Simulation summary

## zinc-blende HgTe, (001) plane strained biaxially by +2.4%
r²SCAN results
lowest q = 0 optical phonon frequency ν_opt (minus sign if imaginary): 94.35 cm-1

## monoclinic Ba₅SrO₂Se₄ (C2/m, no. 12)
GGA-PBEsol results
harmonic mean of the directional hole effective masses: 0.601 m_e
VRH shear modulus G: 18.09 GPa
polycrystalline Young's modulus (Hill): 46.02 GPa
isotropic Poisson ratio (VRH): 0.272
longitudinal sound velocity vl (polycrystalline): 3.310 km/s

## CdBi2HfO6 (R3)
HSE06 results
calculated band-gap energy: 4.2 eV

## orthorhombic MgTiN₂ (Pmmn, no. 59)
HSE06 results
calculated direct band gap: 1.813 eV

## La2YLuO6 (P21/c)
r²SCAN results
static dielectric constant: 35

## hexagonal Sc₃Pt₂Sn₃ (P6̄2m, no. 189)
AM05 results
N(E) within ~0.2 eV of EF: 0.480 states/eV per atom

## Ti4Ta4SiGe3 (Amm2), +1.2% biaxial strain in the (100) plane
r²SCAN results
calculated band-gap energy: 0.0 eV

## Ti3Nb3Au2 (R32)
r²SCAN results
volume: 17 Å3/atom